Computed values

crystal; symmetry; case; experiment; functional; remark; result
wurtzite HgTe; P63mc; on the lattice of CdTe; unstrained HgTe (zincblende, F-43m): band gap 0.0 eV (298 K, zero-gap, direct); PBE0; doubtful: the k-mesh, or the interpolation on it, may be too coarse; calculated Eg^dir 0.615 eV
WTiO5; Pmn21; biaxially strained by -1% in the (001) plane; -; PBE; -; volume per atom 13.4 A^3/atom
SiGeC2; P-6m2; -; -; rev-vdW-DF2; without LO-TO splitting; maximum zone-center phonon frequency (no LO-TO splitting) 910 1/cm
InC; P63/mmc; -; -; PBEsol; -; volume per atom 16.0 A^3/atom